Q: What does HSE06 give for Mg3AuAg2 (P4/mmm) (remark: doubtful: it includes the strain energy of another functional's geometry)?
A: The formation energy per atom is -0.36 eV/atom.

Q: What does mBEEF give for a neutral germanium-site vacancy (V_Ge) (site 2 of 2) in YGe2TaO8 (I-4) (24-atom supercell)?
A: The computed energy gap between occupied and unoccupied states is 0.875 eV.

Q: What does WC give for a neutral nickel-site vacancy (V_Ni) (13-fold site) in Ni6In2N (P4/mmm) (36-atom supercell)?
A: The DOS within ~0.4 eV of EF is 0.792 states/eV per atom.

Task: estimate the HSE06 result for a neutral gallium antisite on the silver site (Ga_Ag) in AgInGa2 (P4/mmm) (32-atom supercell, referenced to the pure elements) (remark: doubtful: it includes the strain energy of another functional's geometry).
Answer: E_f 0.05 eV

Task: estimate the SevenNet-l3i5 (machine-learned potential) result for a neutral Te vacancy (site 3 of 3) in Pd3AuTe8 (C2/m) (36-atom cell, from the pure elements).
Answer: E_f 0.79 eV

Task: estimate the BEEF-vdW result for a neutral manganese antisite on the germanium site (Mn_Ge) in MnPt7Ge2Bi2 (I4/mmm) (24-atom supercell, referenced to the pure elements) (remark: doubtful: it includes the strain energy of another functional's geometry).
Answer: E_f 1.60 eV

Task: estimate the r2SCAN result for Hg4ZnSe4Te (010) (Imm2) (8.7 Å thick layer).
Answer: computed energy gap 0.75 eV

Q: What does vdW-DF-cx give for a (110) film of Ta3Cr (about 9 Å thick, with W for the outermost Cr)?
A: The computed energy gap is 0.00 eV.

Task: estimate the PBEsol result for Hf4MnFe3 (P4/mmm).
Answer: single-crystal elastic constant C13 97.54 GPa, single-crystal elastic constant C33 356.2 GPa, single-crystal elastic constant C44 66.29 GPa, maximum site-projected spin moment 0.373 Bohr magnetons, VRH Poisson's ratio 0.298 and polycrystalline longitudinal sound velocity 4.789 km/s

As measured, BeSe (adamantine, F-43m) has a band gap of 4.3 eV (300 K).
Task: estimate the PBEsol+D3(BJ) result for BeSe (P4/nmm).
Answer: computed width of the largest electronic gap close to EF 2.527 eV and computed energy gap between occupied and unoccupied states 2.527 eV

Q: What does HSE06 give for oxygen replacing sulfur (O_S) (site 2 of 2) in Y4AlS3 (Cmmm) (1 out of 12)?
A: The energy of substitution is -0.61 eV.

Task: estimate the BEEF-vdW result for AuSn2Sb (11-20) (R3m) (4.1 Å thick layer).
Answer: vacuum work function 4.80 eV